First-principles data

* SnGeSi12 (R3m), neutral Si vacancy (site 8 of 12), 56-atom cell: r²SCAN average outward movement of the atoms coordinating the defect site -0.146 Å, largest host-atom relaxation distance 0.437 Å
* tetragonal RhPdSrGe2 (I-4m2), neutral Ge-on-Pd antisite defect, 25-atom cell: r²SCAN average outward movement of the atoms coordinating the defect site 0.038 Å, largest host-atom relaxation distance 0.072 Å
* monoclinic ordered W0.75Mo0.25Ge0.5Si1.5 (Pm), neutral vacancy on the Si sublattice (next to 1 Mo, 5 Si and 4 W), 24-atom cell: r²SCAN average outward movement of the atoms coordinating the defect site -0.023 Å, largest host-atom relaxation distance 0.137 Å
* tetragonal AlZn3Zr4 (P4/mmm), neutral Al-on-Zn antisite defect (site 1 of 2), 32-atom cell: r²SCAN average outward movement of the atoms coordinating the defect site 0.016 Å, largest host-atom relaxation distance 0.026 Å
* monoclinic OsBa2HO6 (Cm), neutral vacancy on the O sublattice (site 5 of 5), 30-atom cell: r²SCAN (remark: not the ground state) average outward movement of the atoms coordinating the defect site 0.057 Å, largest host-atom relaxation distance 1.835 Å
* tetragonal AgPtSr4 (P4/mmm), neutral vacancy on the Sr sublattice, 24-atom cell: r²SCAN average outward movement of the atoms coordinating the defect site -0.157 Å, largest host-atom relaxation distance 0.699 Å
* Ta3Nb3W2C4 (P3m1), neutral Ta vacancy (site 2 of 3), 48-atom cell: r²SCAN average outward movement of the atoms coordinating the defect site 0.003 Å, largest host-atom relaxation distance 0.099 Å
* Rb2ThPbS4 (P2/m), neutral Pb-on-Th antisite, 32-atom cell: r²SCAN average outward movement of the atoms coordinating the defect site 0.194 Å, largest host-atom relaxation distance 0.260 Å